Formula & Space group & Case & Theory & Remark & Energy of substitution [eV] \\
\hline
Hf4ZrSe6Te4 & P3m1 & Sb substituting for Te (site 2 of 4), 1 in 12 & PET-OMat-S (machine-learned potential) & doubtful: it includes the strain energy of another functional's geometry & 1.44 \\
rhombohedral Zr3NbN4 & R-3m & Mo_Nb center, substitution level 1/4 & r2SCAN & - & 1.72 \\